Computed values

| crystal | symmetry | method | E_form [eV per atom] |
|---|---|---|---|
| BaPt5 | P6/mmm, No. 191 | optPBE-vdW | -0.5 |